First-principles data

Rb$_{2}$VOF$_{5}$ (I4mm, No. 107) / r2SCAN / average atomic basin volume of rubidium from Bader analysis: 25.1 Å3 / average atomic basin volume of vanadium from Bader analysis: 5.9 Å3 / average atomic basin volume of oxygen from Bader analysis: 16.5 Å3 / average atomic basin volume of fluorine from Bader analysis: 15.8 Å3
TaBrCl$_{4}$ (P-1, No. 2) / r2SCAN+rVV10 / average atomic basin volume of tantalum from Bader analysis: 11.3 Å3 / average atomic basin volume of bromine from Bader analysis: 31.6 Å3 / average atomic basin volume of chlorine from Bader analysis: 29.9 Å3
Pt6GaSn (P4/mmm) / r2SCAN / average atomic basin volume of platinum from Bader analysis: 16.9 Å3 / average atomic basin volume of gallium from Bader analysis: 10.3 Å3 / average atomic basin volume of tin from Bader analysis: 13.4 Å3
zinc iron fluoride ZnFe$_{2}$F$_{6}$ (P4$_{2}$/mnm, No. 136) / r2SCAN+U / average atomic basin volume of zinc from Bader analysis: 8.7 Å3 / average atomic basin volume of iron from Bader analysis: 9.8 Å3 / average atomic basin volume of fluorine from Bader analysis: 13.3 Å3
lead vanadate fluorapatite (Pb$_{5}$V$_{3}$O$_{12}$F) / r2SCAN / average atomic basin volume of lead from Bader analysis: 21.5 Å3 / average atomic basin volume of vanadium from Bader analysis: 7.5 Å3 / average atomic basin volume of oxygen from Bader analysis: 15.5 Å3 / average atomic basin volume of fluorine from Bader analysis: 18.3 Å3
Zr2GeSi (P21/m) / r2SCAN / average atomic basin volume of zirconium from Bader analysis: 15.3 Å3 / average atomic basin volume of germanium from Bader analysis: 21.4 Å3 / average atomic basin volume of silicon from Bader analysis: 20.6 Å3
Y$_{3}$IrPtAgIn$_{3}$ (P-6, No. 174) / r2SCAN / average atomic basin volume of yttrium from Bader analysis: 15.5 Å3 / average atomic basin volume of iridium from Bader analysis: 28.9 Å3 / average atomic basin volume of platinum from Bader analysis: 29.3 Å3 / average atomic basin volume of silver from Bader analysis: 22.7 Å3 / average atomic basin volume of indium from Bader analysis: 23.3 Å3
Sr2GeO4 (P21/c) / r2SCAN / average atomic basin volume of strontium from Bader analysis: 16.7 Å3 / average atomic basin volume of germanium from Bader analysis: 7.9 Å3 / average atomic basin volume of oxygen from Bader analysis: 15.7 Å3
Hf-Nb-Mo compound HfNb$_{2}$Mo (Immm, No. 71) / r2SCAN / average atomic basin volume of hafnium from Bader analysis: 15.7 Å3 / average atomic basin volume of niobium from Bader analysis: 18.2 Å3 / average atomic basin volume of molybdenum from Bader analysis: 20.9 Å3
strontium lutetium silver sulfide SrLuAgS$_{3}$ (C2/m, No. 12) / r2SCAN / average atomic basin volume of silver from Bader analysis: 20.1 Å3 / average atomic basin volume of strontium from Bader analysis: 18.7 Å3 / average atomic basin volume of lutetium from Bader analysis: 13.9 Å3 / average atomic basin volume of sulfur from Bader analysis: 27.7 Å3
Y-Ni-Al compound YNiAl$_{4}$ (Cmcm, No. 63) / r2SCAN / average atomic basin volume of yttrium from Bader analysis: 15.8 Å3 / average atomic basin volume of nickel from Bader analysis: 28.0 Å3 / average atomic basin volume of aluminum from Bader analysis: 14.6 Å3
Ba2Au3GaSn4 (P-4m2) / r2SCAN / average atomic basin volume of barium from Bader analysis: 27.3 Å3 / average atomic basin volume of gold from Bader analysis: 28.5 Å3 / average atomic basin volume of gallium from Bader analysis: 21.8 Å3 / average atomic basin volume of tin from Bader analysis: 25.5 Å3
Cr-Au-Zn compound CrAu$_{4}$Zn$_{3}$ (R-3m, No. 166) / r2SCAN / average atomic basin volume of chromium from Bader analysis: 11.2 Å3 / average atomic basin volume of gold from Bader analysis: 20.4 Å3 / average atomic basin volume of zinc from Bader analysis: 11.5 Å3
strontium bismuth oxide Sr$_{4}$Bi$_{6}$O$_{19}$ (I23, No. 197) / r2SCAN / average atomic basin volume of strontium from Bader analysis: 19.0 Å3 / average atomic basin volume of bismuth from Bader analysis: 12.4 Å3 / average atomic basin volume of oxygen from Bader analysis: 16.0 Å3
cesium lanthanum zirconium selenide Cs$_{3}$La$_{3}$ZrSe$_{8}$ (R-3m, No. 166) / r2SCAN+rVV10 / average atomic basin volume of cesium from Bader analysis: 38.5 Å3 / average atomic basin volume of lanthanum from Bader analysis: 22.4 Å3 / average atomic basin volume of zirconium from Bader analysis: 14.0 Å3 / average atomic basin volume of selenium from Bader analysis: 39.5 Å3
barium lead aluminum oxide BaPbAl$_{4}$O$_{8}$ (Imm2, No. 44) / r2SCAN / average atomic basin volume of barium from Bader analysis: 25.7 Å3 / average atomic basin volume of lead from Bader analysis: 20.7 Å3 / average atomic basin volume of aluminum from Bader analysis: 3.5 Å3 / average atomic basin volume of oxygen from Bader analysis: 17.0 Å3